Computed values

## Cu(111) (clean surface), inhibitor layer of trimethoxy(phenyl)silane (bound by SiPh(OMe)3 → SiC9H13O3* + ½ H2), 1.48 nm² cell
rev-vdW-DF2//r²SCAN+rVV10 results
remark: r2SCAN+rVV10 missed its lab check on layers' densities and losses; this layer may not form
ΔE_rxn per added molecule, 0 → 0.7 nm⁻²: 0.03 eV
ΔE_rxn per added molecule, 0.7 → 1.3 nm⁻²: 0.06 eV